First-principles data

monoclinic Bi1 Br2 Cu1 I2 [P2/m], under 1.5 GPa | PBE+D3(BJ) | unit-cell edge length a 6.295 Å | length of lattice vector b 4.020 Å | unit-cell edge length c 7.098 Å | calculated density 6.351 g/cm^3 | mean nearest-neighbour (NN) spacing 2.821 Å
hexagonal Co2Ge [P63/mmc], at 4.5 GPa | LDA | electronic density of states near the Fermi level (within about 0.2 eV) 1.071 states/eV per atom
monoclinic Al3 Cu1 In2 O8 [Cm], -0.8% isotropic strain within the (001) plane | PBE | computed band-gap energy 0.00 eV
trigonal palladium ditelluride (PdTe2) [P-3m1] | RPBE | electronic density of states near the Fermi level (within about 0.2 eV) 0.500 states/eV per atom
rhombohedral Co3 Ir1 Si4 [R3] | MACE-MPA-0 (machine-learned potential) (remark: without LO-TO splitting) | highest-frequency Γ mode without LO–TO splitting 414 cm⁻¹
trigonal Fe1 Ni1 Pt1 [P3m1] | EAM (force field) | mean atomic volume 12.1 Å3/atom
orthorhombic BaF2 [Pnma] | PBE0@PBE | computed direct gap Eg,dir 9.810 eV; vs experiment: BaF2 (fluorite, Fm-3m): smallest direct gap 11.0 eV (single crystal, Γ15-Γ1 interband transition, above exciton peak, reflection spectra)
tetragonal O6 Sn1 Sr1 Ti2 [P4mm] | MACE-MPA-0 (machine-learned potential) (remark: doubtful: it relaxed to a cell whose proportions differ from the given one's by over 8%) | lowest ω_opt(Γ) (< 0 if imaginary) -56.53 cm⁻¹
WMoS4, sheet, +6% uniaxial strain in its plane, at right angles to a shortest lattice vector, other dimensions held | GFN1-xTB (tight binding) (remark: without LO-TO splitting) | highest-frequency Γ mode without LO–TO splitting 414 cm⁻¹
Ge4SSe3 [Pm] | rev-vdW-DF2 | hole effective mass (harmonic mean over directions) 0.486 m0
orthorhombic B4 Co1 Fe3 [C222] | PBEsol | formation energy from the elements -0.44 eV per atom
rhombohedral C1 N1 Nb2 [R-3m], +1.2% isotropic strain within the (0001) plane | SevenNet-l3i5 (machine-learned potential) | mean atomic volume 11.3 Å3/atom
trigonal Al1 Ga1 N2 [P3m1], +2.4% axial strain in the [1-100] direction | PBE | mean atomic volume 11.3 Å3/atom
trigonal C2 Si2 Sn1 Ta1 [P3m1] | PBEsol | electronic density of states near the Fermi level (within about 0.2 eV) 0.529 states/eV per atom
PtCu3 [Pm-3m] | PBEsol (remark: doubtful) | average vF 5.849 10⁵ m/s
low cristobalite (silica) | PBE+D3(BJ) | formation energy from the elements -2.67 eV per atom; vs experiment: formation enthalpy -906.9 kJ/mol (α-cristobalite, 298 K)